DFT results

HSE06-D3(BJ) on r²SCAN+rVV10 geometries predicts that a 5-layer stack of WSe2 in AbA CaC BcB CaC AbA stacking (stacking written from the bottom layer up, anion sites capitalized) (remark: not checked against measurements) has a dipole potential step (upper vacuum relative to lower vacuum) of 0.0 mV and an out-of-plane 2D polarization (positive upward) of 0.000 pC/m.

HSE06-D3(BJ) on r²SCAN+rVV10 geometries predicts that a 5-layer stack of BN in Ab Bc Ca Ac Cb stacking (stacking written from the bottom layer up, anion sites capitalized) (remark: not checked against measurements) has a dipole potential step (upper vacuum relative to lower vacuum) of 346.4 mV and an out-of-plane 2D polarization (positive upward) of 3.067 pC/m.

optB86b-vdW predicts that the AbBcA BaCcB structure of bilayer α-In2Se3 with octahedral sides in and tetrahedral sides out (under a normal load of 0.5 GPa, stacking sequence read from the bottom, uppercase = anion) (remark: not checked against measurements; a layer's own planes slip at some shifts, so it may keep its form only by symmetry) has a dipole potential step (upper vacuum relative to lower vacuum) of 36.0 mV, an interlayer shear mode frequency in the rigid-layer approximation of 14.5 cm-1, a LB mode frequency (rigid-layer approximation) of 24.9 cm-1 and a ΔV (electrostatic potential averaged over atomic sites, top layer − bottom layer) of 36.3 mV.

HSE06-D3(BJ) on r²SCAN+rVV10 geometries predicts that a parallel bilayer of PtS2 on HfS2 midway between AbC AbC and AbC BcA stacking (anion positions in capital letters, lowest plane first, strained to remove the lattice mismatch) (remark: not checked against measurements) has a dipole potential step (upper vacuum relative to lower vacuum) of -33.4 mV.

HSE06-D3(BJ) on r²SCAN+rVV10 geometries predicts that a bilayer van der Waals heterostructure of HfS2 on GaS with parallel AbbA BcA stacking (anion positions in capital letters, lowest plane first, strained to remove the lattice mismatch) (remark: not checked against measurements) has a dipole potential step (upper vacuum relative to lower vacuum) of -1.6 mV.

optB86b-vdW gives an antiparallel bilayer of SnS2 on GaSe in AbbA CbA stacking (sites lettered from the bottom, anions in capitals, strained to a common lattice) (remark: not checked against measurements) a dipole potential step (upper vacuum relative to lower vacuum) of -130.8 mV, an interlayer shear mode frequency in the rigid-layer approximation of 17.6 cm-1 and a LB mode frequency (rigid-layer approximation) of 28.1 cm-1.

HSE06-D3(BJ) on r²SCAN+rVV10 geometries gives a 3-monolayer-thick WS2 film stacked as AbA BaB AbA (stacking written from the bottom layer up, anion sites capitalized) (remark: not checked against measurements) a dipole potential step (upper vacuum relative to lower vacuum) of 0.0 mV and an out-of-plane 2D polarization (positive upward) of 0.000 pC/m.

HSE06-D3(BJ) on r²SCAN+rVV10 geometries predicts that a 4-layer MoS2 slab with the stacking sequence AbA BcB CbC BcB (stacking written from the bottom layer up, anion sites capitalized) (remark: not checked against measurements) has a dipole potential step (upper vacuum relative to lower vacuum) of -51.1 mV and an out-of-plane 2D polarization (positive upward) of -0.452 pC/m.

rev-vdW-DF2 gives a parallel bilayer of SnS2 on H-MoTe2 midway between AbA BcA and AbA CaB stacking (anion positions in capital letters, lowest plane first, strained to remove the lattice mismatch) (remark: not checked against measurements; rough, as the gap is nearly or fully closed) a dipole potential step (upper vacuum relative to lower vacuum) of -207.4 mV.

optB86b-vdW predicts that a bilayer heterostructure of H-WSTe atop MoSe2 (stacking sequence AbA BaB, Te-W-S with Te at the interface) (anion positions in capital letters, lowest plane first, strained to remove the lattice mismatch) (remark: not checked against measurements) has a dipole potential step (upper vacuum relative to lower vacuum) of -1240.4 mV, an interlayer shear mode frequency in the rigid-layer approximation of 18.7 cm-1 and a LB mode frequency (rigid-layer approximation) of 28.7 cm-1.

rev-vdW-DF2 gives a parallel bilayer of PtSe2 on GaSe midway between AbbA BcA and AbbA CaB stacking (anion positions in capital letters, lowest plane first, strained to remove the lattice mismatch) (remark: not checked against measurements) a dipole potential step (upper vacuum relative to lower vacuum) of -166.2 mV.

optB86b-vdW predicts that a parallel bilayer of CdBr2 on InSe midway between AbbA BcA and AbbA CaB stacking (anion positions in capital letters, lowest plane first, strained to remove the lattice mismatch) (remark: not checked against measurements) has a dipole potential step (upper vacuum relative to lower vacuum) of 61.3 mV.

rev-vdW-DF2 gives a parallel bilayer of WS2 on MoS2 in AbA BcB stacking (sites lettered from the bottom, anions in capitals, strained to a common lattice) (remark: not checked against measurements) a dipole potential step (upper vacuum relative to lower vacuum) of -25.2 mV, an interlayer shear mode frequency in the rigid-layer approximation of 20.0 cm-1 and a LB mode frequency (rigid-layer approximation) of 33.5 cm-1.

r²SCAN+rVV10 predicts that a bilayer of WSSe (S-W-Se from the bottom) in AbA BcB stacking (stacking written from the bottom layer up, anion sites capitalized) (remark: not checked against measurements) has a dipole potential step (upper vacuum relative to lower vacuum) of 1312.9 mV and an electron transfer from the bottom layer to the top layer of 3.73 ×10¹² cm⁻².

rev-vdW-DF2 gives 2L H-MoTe2 (parallel, AbA BcB) (under a normal load of 2 GPa, stacking sequence read from the bottom, uppercase = anion) (remark: not checked against measurements) a dipole potential step (upper vacuum relative to lower vacuum) of -84.9 mV, an interlayer shear mode frequency in the rigid-layer approximation of 21.7 cm-1, a LB mode frequency (rigid-layer approximation) of 34.0 cm-1, a K-point splitting of the top two valence bands of 103 meV and a ΔV (electrostatic potential averaged over atomic sites, top layer − bottom layer) of -79.6 mV.

optB86b-vdW predicts that a parallel bilayer of InSe in AbbA BccB stacking (at -4% biaxial strain, sites lettered from the bottom, anions in capitals) (remark: not checked against measurements) has a dipole potential step (upper vacuum relative to lower vacuum) of -15.8 mV, an interlayer shear mode frequency in the rigid-layer approximation of 11.8 cm-1, a LB mode frequency (rigid-layer approximation) of 22.6 cm-1 and a ΔV (electrostatic potential averaged over atomic sites, top layer − bottom layer) of -15.2 mV.